DFT results

crystal & theory & remark & result \\
\hline
sulfur replacing one host atom in the outermost plane of the ruthenium (0001) surface & r2SCAN+rVV10 on rescaled rev-vdW-DF2 geometries & the same calculation in rev-vdW-DF2 missed its lab check on pure metals & E$_f$(S_Ru) referenced to H$_2$S(g) − H$_2$(g) and solid Ru -0.68 eV; E$_{seg}$ (vs. equivalent site 4.2 Å deep, negative when this site is preferred) -2.71 eV \\
germanium replacing one host atom in the outermost plane of the rhodium (111) surface & r2SCAN+rVV10 on rescaled rev-vdW-DF2 geometries & the same calculation in rev-vdW-DF2 missed its lab check on pure metals; the slab may have a lower magnetic state & substitution energy E$_{sub}$ (Ge on the Rh site, elemental solid reference states) -1.72 eV; E$_{seg}$ (vs. equivalent site 4.3 Å deep, negative when this site is preferred) -1.06 eV \\